[MS2] trigonal MnCo2 [No. 164] (remark: doubtful: it includes the strain energy of another functional's geometry): heat of formation = 0.2 eV atom⁻¹
[PBE] Ti2CuAl [Cmmm] (remark: doubtful: it includes the strain energy of another functional's geometry): heat of formation = -0.2 eV atom⁻¹
[LAK] TiPtSSe3 [C2/m] (remark: doubtful: it includes the strain energy of another functional's geometry): heat of formation = -0.8 eV atom⁻¹
[PBEsol] In3Ga2AsSb4 [R3m]: heat of formation = -0.1 eV atom⁻¹